ordered Ge0.25Si0.75C [Pmn2_1, No. 31] was studied in G0W0 with spin-orbit coupling, where its theoretical Eg equals 3.53 eV.